Computed values

Ba12PtAu6 (R-3)
functional: r²SCAN
bulk modulus: 21 GPa

DyRu2B (Pnma)
functional: r²SCAN
shear modulus: 88 GPa
Young's modulus: 226 GPa

Ta5MnRu6 (Immm), (001) surface
functional: r²SCAN
remark: on the TaMnRu2 side of (001), O next to Ta, H to Ru and Ta
barrier to splitting adsorbed H2O in r2SCAN: 0.30 eV
energy of H2O's fragments side by side in r2SCAN: -2.48 eV
transition-state energy for splitting H2O in r2SCAN: -0.797 eV

SnMg2O4 (P4122, tetragonal), element: O, face: (0 0 1)
functional: r²SCAN
energy of a vacancy of O in a face: 3.10 eV

MgIn3 (Pm-3m), (221) surface
functional: r2SCAN+rVV10
surface energy: 0.6 J/m2

LiCd2GaTe4 (I-4)
functional: r2SCAN+rVV10
volume: 32 Å³/atom

RuTe7Se32 (P1), (100) surface
functional: r2SCAN+rVV10
surface energy: 0.1 J/m2

Pt2HgPo3 (P-3m1), (0001) surface
functional: r²SCAN
ionization potential: 4.5 eV

InTlS2-III, gap: HSE06, wavelength: 589, thickness: 500
functional: r2SCAN+rVV10 with independent particles and HSE06's gap, where absorption reaches 1 per μm
remark: by direct transitions alone, 1.23 eV above the indirect gap
photon energy at which absorption reaches 1 per μm: 2.11 eV

FeCo2B (Pnma), (001) surface
functional: r²SCAN
work function: 4.6 eV

ZrTl2Te3 (P21/m, monoclinic), (20-1) face
functional: r2SCAN+rVV10
surface energy: 0.3 J/m2

Ga2Ni2Ge (P-3m1, trigonal)
functional: GGA-PBEsol
density: 8.02 g/cm³
energy above competing phases: 34 meV/atom
states at Fermi level: 0.24 per eV per atom